B2GP-PLYP-D3(BJ)//ωB97X-D3(BJ) gives dissociative ionization of gaseous SrCl₂ into SrCl + Cl⁺ + 2 e⁻ by electron impact (remark: not checked against measurements) a thermochemical threshold Eth(0 K) of 17.66 eV.

scalar-relativistic LDA gives a two-atom system of uncharged C and Ni in free space (lowest electronic state found, spin-unrestricted) (remark: unlike r2SCAN's) a Nα − Nβ at R = 0.7 Å of 0.00, a Nα − Nβ at R = 0.8 Å of 0.00, a Nα − Nβ at R = 0.9 Å of 0.00, a Nα − Nβ at R = 1 Å of 0.00 and a Nα − Nβ at R = 1.1 Å of 0.00.

harmonic transition-state theory on r2SCAN+rVV10//rev-vdW-DF2 gives the bond-breaking step that turns adsorbed BBB into adsorbed B2 plus boron adatom on Co/Si-terminated CoSi(100) (remark: the same calculation in rev-vdW-DF2 missed its lab check on barriers; the surface itself rearranges; the saddle has no imaginary mode on a rigid slab; the slab's lower magnetic state isn't used) a log10 of the backward rate constant in site⁻¹ s⁻¹ at 300 °C and unit coverages of 6.7.

rev-vdW-DF2 predicts that CH₂CHCHCH₂* + O* → CH₂CHCCH₂* + OH* on Rh(111) (remark: not checked against measurements) has a reaction energy relative to isolated adsorbed species, without coadsorbate interactions of 0.25 eV.

LDA predicts that wurtzite GaN co-doped with Zn (12.5% of cation sites) and Hf (12.5% of cation sites) (stress-free, one quasi-random Ga36Zn6Hf6N48 cell, uniform polarization reversal through the layered hexagonal structure) (remark: not checked against measurements) has a switching barrier Eb of 307.1 meV per formula unit, an energy difference between the reversed and initial states at fixed dopant positions of -3.8 meV per formula unit and a ½ΔP on switching, c-axis component of 127.2 μC/cm2.

HSE06 predicts that a Si vacancy with added 2 H near the interface of Si3N4 on Si(001) (3.8 Å into the Si from interface 1) (remark: one site in one model; the defect moves or rebonds away from this site; includes a wider rearrangement of the stack; not checked against measurements) has a binding energy (positive if bound) relative to 2 separate atoms of interstitial H 8.5 Å into the Si (Fermi level at mid-gap of Si) of 3.65 eV and a binding energy (positive if bound) relative to 2 separate atoms of interstitial H 8.5 Å into the Si (Fermi level at the CBM of Si) of 3.37 eV.

DD-PBE0 on HSE06 geometries gives N_O–Fᵢ in α-quartz SiO₂ (charge +1, spin 1/2, about C1 symmetry, nucleus: O with 2 Si at 1.58 to 1.64 Å, 2.68 Å from the atom with the most spin) an isotropic part of the ¹⁷O hyperfine tensor of -2.95 MHz, an electron–nuclear dipolar coupling constant T for ¹⁷O (A∥ = A_iso + 2T) of -3.30 MHz, a nuclear quadrupole coupling constant of ¹⁷O of -5.67 MHz and a ∫(ρ↑ − ρ↓) dV over the atom's Voronoi cell of 0.015 electrons.

r2SCAN with spin–orbit coupling + Boltzmann transport with a constant mean free path predicts that YMgCu₄ [F4̄3m, cubic] (r2SCAN structure) (remark: the same calculation in r2SCAN missed its lab check) has a weak-field ordinary Hall coefficient at 295 K of -0.779 ×10⁻¹⁰ m³/C.

DD-RSH-CAM gives Bi on Ga's site in β-Ga2O3 [C2/m] (on the 4i site with 6 O neighbours at a mean 2.00 Å) (remark: a further charge may be stable) a maximum stable charge state of 2 e and a minimum stable charge q_min of 0.00 e.

transition-state theory with Eckart tunneling on r2SCAN-D4//ωB97X-D3(BJ) predicts that the gas-phase silylation Sc(MeCp)3 + SiH4 → Sc(MeCp)2(SiH3) + MeCpH (MeCpH: 1-methylcyclopentadiene) (remark: not checked against measurements) has a common logarithm of the high-pressure limiting rate coefficient in cm³ molecule⁻¹ s⁻¹ at 100 °C of -24.0, a common logarithm of the high-pressure limiting rate coefficient in cm³ molecule⁻¹ s⁻¹ at 200 °C of -21.8, a common logarithm of the high-pressure limiting rate coefficient in cm³ molecule⁻¹ s⁻¹ at 300 °C of -20.3 and a common logarithm of the high-pressure limiting rate coefficient in cm³ molecule⁻¹ s⁻¹ at 400 °C of -19.2.

rev-vdW-DF2 predicts that Hf/N-terminated HfN(100) with adsorbed Hf(NH₂)(HF)F (remark: this method missed its lab check; the program warned about an electronic state; some starts fell apart, so it may be short-lived) has a formation energy taking Hf(s), HF(g), NH₃(g) and H₂(g) as the reference states of -3.87 eV.

PBEsol gives S substituting for Mo at the coincidence interface of tetragonal MoSi2(110) with bcc Ta(110) (one solute atom per 1.06 nm², matched at 3:7 surface cells, rotated by 24.7°, Ta strained by 1.4% and -3.1%) (remark: not checked against measurements; an idealized interface, with no sites tried inside the Ta; the solute relaxes over 1 Å off that site) a segregation energy at the most stable site, relative to a substitutional site in bulk MoSi₂ (negative = favorable segregation) of -2.80 eV.

r2SCAN on r2SCAN+rVV10 geometries gives an In atom (bonded to Cl, and to 2 Si of the surface) of intact adsorbed InCl3 on clean Si(100)-p(2×2) with buckled dimers (coverage 0.85 per nm²) (remark: partly dissociated, with a bond stretched by over 18%; at best metastable, as a reacted form is lower) a Q_Bader of In (ground state) of 1.02 e, a Bader charge on In in the core-hole state, including the charge of the hole of 1.11 e and an extra electrons in the adsorbate's Bader volumes with the core hole relative to the ground state (overestimate of charge transfer) of 0.73.

r2SCAN gives Pca2₁ Hf₀.₅Zr₀.₅O₂ with 3.12% Mg on cation sites, compensated by vacancies on 1.56% of O sites ((111) film at -3% biaxial strain, one quasi-random Zr16Hf15MgO63 cell, single domain, axis 1 the long one and 3 along the polarization as counted from fluorite) (remark: not checked against measurements) an elastic modulus C11 of 421 GPa, an elastic modulus C22 of 415 GPa, an elastic modulus C33 of 402 GPa, an elastic modulus C23 of 142 GPa, an elastic modulus C13 of 140 GPa and an elastic modulus C12 of 177 GPa.

CCSD(T)//ωB97X-D3(BJ) gives the dissociative attachment process e + FSO₃H → F + SO₂(OH)⁻ in the gas phase (parent molecule: fluorosulfonic acid) (remark: not checked against measurements) a thermochemical threshold Eth(0 K) of 1.29 eV.

r2SCAN+rVV10//rev-vdW-DF2 predicts that the bond-breaking step that turns adsorbed SiClN(CH₃)₂ into adsorbed SiN(CH₃)₂ plus chlorine adatom on Ni/Si-terminated NiSi(111) (remark: the same calculation in rev-vdW-DF2 missed its lab check; the surface itself rearranges) has an activation barrier relative to the adsorbed reactant of 0.63 eV.